Simulation summary

Task: estimate the rev-vdW-DF2 result for cyclic C(CH2CH3)(Si)CHCHCHCH adsorbed on Si-terminated NiSi2(111).
Answer: shortest bond from adsorbate Si to surface Si 2.34 Å, shortest bond from adsorbate Si to surface Ni 2.37 Å, shortest bond from adsorbate C to surface Si 1.97 Å, longest C-C bond length within the adsorbate 1.59 Å and C-Si bond length within the adsorbate 1.98 Å

Task: estimate the rev-vdW-DF2 result for SiHCl2 adsorbed on the N-precovered (9.7 nm⁻²), Si-terminated (112) surface of tetragonal MoSi2 (surface cell area 1.24 nm²) (remark: the surface itself rearranges; the layer has a lower arrangement that the search missed; may include a further rebuilding of the surface).
Answer: shortest bond from adsorbate Si to surface Si 2.37 Å, shortest bond from adsorbate Cl to surface Si 2.46 Å, longest Cl-Si bond length within the adsorbate 2.18 Å and Si-H bond length within the adsorbate 1.49 Å